Computed values

ligand-exchange pathway from MoO$_2$Br$_2$ + BCl$_3$ to MoO$_2$BrCl + BBrCl$_2$ in the gas phase
functional: ωB97X-D3(BJ)
reacting Mo-Br bond length in reactant 1: 2.38 Å
MBO of the reacting Mo–Br bond in reactant 1: 1.03
net charge on the Mo atom in reactant 1 by Hirshfeld partitioning: 0.83 e
length of the reacting B–Cl bond in the second reactant: 1.74 Å
Mayer bond order of the second reactant's reacting boron–chlorine bond: 1.33
Hirshfeld charge on B in the second reactant: 0.16 e

transition state of the gas-phase protolysis MoO2Br2 + (CH3)2NNH2 → MoO2(CH3N(CH3)NH)Br + HBr, singlet path
functional: ωB97X-D3(BJ)
r(Mo–Br) for the bond being broken: 3.73 Å
Mayer bond index of the breaking Mo···Br bond: 0.11
r(H–N) for the bond being broken: 1.15 Å
Mayer bond index of the breaking H···N bond: 0.58
length of the forming Mo–N bond: 2.11 Å
Mayer bond order between the bond-forming Mo and N atoms: 1.01

ligand-exchange pathway from MoBr$_4$ + SiH$_2$Cl$_2$ to MoBr$_3$Cl + SiH$_2$BrCl in the gas phase
functional: ωB97X-D3(BJ)
reacting Mo-Br bond length in reactant 1: 2.36 Å
MBO of the reacting Mo–Br bond in reactant 1: 1.17
net charge on the Mo atom in reactant 1 by Hirshfeld partitioning: 0.49 e
length of the reacting Si–Cl bond in the second reactant: 2.04 Å
Mayer bond order of the second reactant's reacting silicon–chlorine bond: 1.18
Hirshfeld charge on Si in the second reactant: 0.35 e

the gas-phase ligand exchange MoO2Br2 + SiH2Cl2 → MoO2BrCl + SiH2BrCl
functional: ωB97X-D3(BJ)
reacting Mo-Br bond length in reactant 1: 2.38 Å
MBO of the reacting Mo–Br bond in reactant 1: 1.03
net charge on the Mo atom in reactant 1 by Hirshfeld partitioning: 0.83 e
length of the reacting Si–Cl bond in the second reactant: 2.04 Å
Mayer bond order of the second reactant's reacting silicon–chlorine bond: 1.18
Hirshfeld charge on Si in the second reactant: 0.35 e

intermediate of the gas-phase reaction MoO2Br2 + Si(NH2)3 → MoO2Br + SiBr(NH2)3, doublet, with both the old and the new bonds; second reactant: a molecular model of a K centre, which is a threefold Si with an unpaired electron; surface modeled: silicon nitride
functional: ωB97X-D3(BJ)
distance between the Mo and Br atoms whose bond is broken in the reaction: 2.56 Å
bond order (Mayer) of the Mo–Br bond broken on going from reactants to products: 0.59
Si–Br separation for the bond created by the reaction: 2.39 Å
Mayer bond order of the Si–Br bond formed in the reaction: 0.71

gas-phase reaction MoO2Br2 + HOSiH2OSiH2OH → MoO2(OSiH2OSiH2OH)Br + HBr, second reactant: a molecular model of a pair of neighbouring silanols; surface modeled: silica
functional: ωB97X-D3(BJ)
reacting Mo-Br bond length in reactant 1: 2.38 Å
MBO of the reacting Mo–Br bond in reactant 1: 1.03
net charge on the Mo atom in reactant 1 by Hirshfeld partitioning: 0.83 e
length of the reacting H–O bond in the second reactant: 0.97 Å
Mayer bond order of the second reactant's reacting hydrogen–oxygen bond: 0.93

gaseous MoBr3, name: molybdenum tribromide
functional: ωB97X-D3(BJ)
Mo–Br interatomic distance (central atom to ligand): 2.373 Å
angle subtended at Mo by two Br atoms: 120 deg

pre-reactive complex for gas-phase ligand exchange between MoBr$_4$ and SiH$_2$Cl$_2$ to form MoBr$_3$Cl and SiH$_2$BrCl, triplet
functional: ωB97X-D3(BJ)
distance between the Mo and Br atoms whose bond is broken in the reaction: 2.38 Å
bond order (Mayer) of the Mo–Br bond broken on going from reactants to products: 1.11
distance between the Si and Cl atoms whose bond is broken in the reaction: 2.08 Å
bond order (Mayer) of the Si–Cl bond broken on going from reactants to products: 0.99
Mo–Cl separation for the bond created by the reaction: 2.72 Å
Mayer bond order of the Mo–Cl bond formed in the reaction: 0.33

the reactant complex of the gas-phase abstraction MoBr4 + SiH3 → MoBr3 + SiH3Br, quartet
functional: ωB97X-D3(BJ)
distance between the Mo and Br atoms whose bond is broken in the reaction: 2.39 Å
bond order (Mayer) of the Mo–Br bond broken on going from reactants to products: 1.09
Si–Br separation for the bond created by the reaction: 3.08 Å
Mayer bond order of the Si–Br bond formed in the reaction: 0.11

gaseous MoBr(CO)3⁺, triplet, cation of: bromotricarbonylmolybdenum
functional: ωB97X-D3(BJ)
Mo–Br distance: 2.349 Å
minimum center–ligand bond length r(Mo–C): 2.007 Å
maximum Mo–C distance (central atom to ligand): 2.203 Å
smallest Br–Mo–C bond angle: 100 deg
largest Br–Mo–C bond angle: 163 deg
θ$_{min}$(C–Mo–C): 89 deg

intermediate minimum on the potential energy surface for the gas-phase ligand exchange MoO2Br2 + AlCl3 → MoO2BrCl + AlBrCl2, singlet, both breaking and forming bonds present
functional: ωB97X-D3(BJ)
distance between the Mo and Br atoms whose bond is broken in the reaction: 2.62 Å
bond order (Mayer) of the Mo–Br bond broken on going from reactants to products: 0.65
distance between the Al and Cl atoms whose bond is broken in the reaction: 2.21 Å
bond order (Mayer) of the Al–Cl bond broken on going from reactants to products: 0.75
Mo–Cl separation for the bond created by the reaction: 2.57 Å
Mayer bond order of the Mo–Cl bond formed in the reaction: 0.54

the reactant complex of the gas-phase reaction MoO2Br2 + SiH(NH2)3 → MoH(O)2Br + SiBr(NH2)3, singlet; second reactant: a molecular model of a hydride on nitride; surface modeled: silicon nitride
functional: ωB97X-D3(BJ)
distance between the Mo and Br atoms whose bond is broken in the reaction: 2.50 Å
bond order (Mayer) of the Mo–Br bond broken on going from reactants to products: 0.91
distance between the Si and H atoms whose bond is broken in the reaction: 1.48 Å
bond order (Mayer) of the Si–H bond broken on going from reactants to products: 0.98
Mo–H separation for the bond created by the reaction: 3.41 Å
Mayer bond order of the Mo–H bond formed in the reaction: 0.00

TS of the ligand exchange MoO$_2$Br$_2$(g) + SiH(CH$_3$)$_3$(g) → MoH(O)$_2$Br(g) + SiBr(CH$_3$)$_3$(g), singlet path
functional: ωB97X-D3(BJ)
r(Mo–Br) for the bond being broken: 2.59 Å
Mayer bond index of the breaking Mo···Br bond: 0.69
r(Si–H) for the bond being broken: 1.74 Å
Mayer bond index of the breaking Si···H bond: 0.33
length of the forming Mo–H bond: 1.76 Å
Mayer bond order between the bond-forming Mo and H atoms: 0.54

H + MoO$_2$Br$_2$ → HBr + MoO$_2$Br (abstraction, gas phase)
functional: ωB97X-D3(BJ)
reacting Mo-Br bond length in reactant 1: 2.38 Å
MBO of the reacting Mo–Br bond in reactant 1: 1.03
net charge on the Mo atom in reactant 1 by Hirshfeld partitioning: 0.83 e

gas-phase abstraction pathway from MoBr$_4$ + SiH$_3$ to MoBr$_3$ + SiH$_3$Br
functional: ωB97X-D3(BJ)
reacting Mo-Br bond length in reactant 1: 2.36 Å
MBO of the reacting Mo–Br bond in reactant 1: 1.17
net charge on the Mo atom in reactant 1 by Hirshfeld partitioning: 0.49 e

TS of the ligand exchange MoO$_2$Br$_2$(g) + SiH$_2$I$_2$(g) → MoO$_2$BrI(g) + SiH$_2$BrI(g), singlet path
functional: ωB97X-D3(BJ)
r(Mo–Br) for the bond being broken: 2.67 Å
Mayer bond index of the breaking Mo···Br bond: 0.58
r(Si–I) for the bond being broken: 2.71 Å
Mayer bond index of the breaking Si···I bond: 0.63
length of the forming Mo–I bond: 2.74 Å
Mayer bond order between the bond-forming Mo and I atoms: 0.78

reactant complex of the gas-phase reaction MoO2Br2 + Si(NH2)4 → MoO2(NHSi(NH2)3)Br + HBr, singlet; second reactant: a molecular model of an amino group; surface modeled: silicon nitride
functional: ωB97X-D3(BJ)
distance between the Mo and Br atoms whose bond is broken in the reaction: 2.52 Å
bond order (Mayer) of the Mo–Br bond broken on going from reactants to products: 0.87
distance between the H and N atoms whose bond is broken in the reaction: 1.01 Å
bond order (Mayer) of the H–N bond broken on going from reactants to products: 0.92
Mo–N separation for the bond created by the reaction: 2.39 Å
Mayer bond order of the Mo–N bond formed in the reaction: 0.34

transition state for MoO$_2$Br$_2$ + SiH$_3$OH → MoO$_2$(OSiH$_3$)Br + HBr in the gas phase, singlet path; second reactant: a molecular model of a lone silanol, in its smallest model; surface modeled: silica
functional: ωB97X-D3(BJ)
r(Mo–Br) for the bond being broken: 2.91 Å
Mayer bond index of the breaking Mo···Br bond: 0.45
r(H–O) for the bond being broken: 1.32 Å
Mayer bond index of the breaking H···O bond: 0.28
length of the forming Mo–O bond: 1.98 Å
Mayer bond order between the bond-forming Mo and O atoms: 0.60

ligand-exchange pathway from MoO$_2$Br$_2$ + SiCl$_4$ to MoO$_2$BrCl + SiBrCl$_3$ in the gas phase
functional: ωB97X-D3(BJ)
reacting Mo-Br bond length in reactant 1: 2.38 Å
MBO of the reacting Mo–Br bond in reactant 1: 1.03
net charge on the Mo atom in reactant 1 by Hirshfeld partitioning: 0.83 e
length of the reacting Si–Cl bond in the second reactant: 2.02 Å
Mayer bond order of the second reactant's reacting silicon–chlorine bond: 1.25
Hirshfeld charge on Si in the second reactant: 0.34 e

the reactant complex of the gas-phase ligand exchange MoO2Br2 + Al(C2H5)3 → MoO2(C2H5)Br + Al(C2H5)2Br, singlet
functional: ωB97X-D3(BJ)
distance between the Mo and Br atoms whose bond is broken in the reaction: 2.36 Å
bond order (Mayer) of the Mo–Br bond broken on going from reactants to products: 1.10
distance between the Al and C atoms whose bond is broken in the reaction: 1.98 Å
bond order (Mayer) of the Al–C bond broken on going from reactants to products: 1.00
Mo–C separation for the bond created by the reaction: 3.80 Å
Mayer bond order of the Mo–C bond formed in the reaction: 0.00